Computed values

* amorphous CaMgSi₂O₆ with one added Mo atom, ensemble mean over amorphous models, lowest-energy site in each: PBEsol on r²SCAN geometries (remark: not checked against measurements; a learned potential made the glass) charge-state transition level (4+/3+) referenced to the VBM 1.05 eV, charge-state transition level (3+/+) referenced to the VBM 2.56 eV, charge-state transition level (+/0) referenced to the VBM 3.23 eV
* wurtzite AlN (P63mc), Be on Al's site next to Zr on Al's site, in its lowest form at each charge: DFT-HSE06 (remark: its two charges lie on unlike sites or axes; not checked against measurements) charge-state transition level (+/0) referenced to the VBM 0.44 eV, shift per unit pressure of the (+1/0) defect level measured from the valence band edge, E_T − E_V -20 meV/GPa, pressure coefficient of the energy separation from the (+1/0) level up to the CBM 64 meV/GPa
* C on S's site beside C on S's site in the same plane in free-standing monolayer 2H-WS2: dielectric-dependent range-separated hybrid r²SCAN (remark: a charge is only barely stable; such values missed their lab check) charge-state transition level (+/0) referenced to the VBM 0.12 eV, charge-state transition level (+/0) under the CBM 2.81 eV, ε(+1/0) − E_vac -6.32 eV, charge-state transition level (-/2-) referenced to the VBM 2.79 eV, charge-state transition level (-/2-) under the CBM 0.13 eV, ε(-1/-2) − E_vac -3.64 eV
* yttrium aluminum garnet (Y₃Al₅O₁₂), Rh substituting for Al (Rh_Al), site 16a, first coordination shell 6 × O, average site–O distance 1.92 Å: r²SCAN with HSE06 band edges (remark: less sure for a partly filled d or f shell; a charge may not be stable; an unsure finite-size correction; the carriers may be the host's own; the host's gap may be too narrow) charge-state transition level (3+/2+) referenced to the VBM 0.24 eV, charge-state transition level (3+/2+) under the CBM 6.02 eV
* 2H-MoS₂, N substituting for S (N_S), net spin moment: 1 μB for charge 0, 0 μB for charge -1: DFT-HSE06 charge-state transition level (0/-) referenced to the VBM 0.24 eV, charge-state transition level (0/-) under the CBM 1.10 eV
* α-Al₂O₃, Re substituting for Al (Re_Al), net spin moment: 3 μB for charge +1, 2 μB for charge 0: HISS (remark: this method missed its lab check) charge-state transition level (+/0) referenced to the VBM 5.34 eV, charge-state transition level (+/0) under the CBM 4.11 eV
* wurtzite GaN (P63mc), Al on Ga's site next to Li on Ga's site, net spin 1 μB at charge -1 and 0 μB at charge -2: HISS (remark: this method missed its lab check) charge-state transition level (-/2-) referenced to the VBM 1.59 eV, charge-state transition level (-/2-) under the CBM 2.47 eV
* alpha-quartz SiO₂ (P3₂21, #154), S-Sn pair (S_O–Sn_Si), total magnetic moment 0 μB for q = +2 and 1 μB for q = +1, metastable configuration at q = +1: HISS (remark: it has rearranged away from the named sites; one charge is never the lowest (negative U); this method missed its lab check) charge-state transition level (2+/+) referenced to the VBM 2.76 eV, charge-state transition level (2+/+) under the CBM 6.21 eV